Computed values

| formula | case | theory | remark | harmonic wavenumber [cm-1] |
|---|---|---|---|---|
| low-cristobalite SiO₂(101) (single-silanol coverage: 4.9 nm⁻²) | band of the Si-O stretch of OH bonded to Si (the higher in wavenumber of 2 such; one mode per cell) at the reacting site before the step O-Hf(C5H5)(NMe2)2* → O-HfH(C5H5)(NMe2)* + MeN=CH2 (earlier: HfCp(NMe2)3 binds at O-H and loses NMe2 as HNMe2), cell covering 1.6 square nanometres | GGA-PBEsol | such values missed their lab check in r2SCAN+rVV10 | 981 |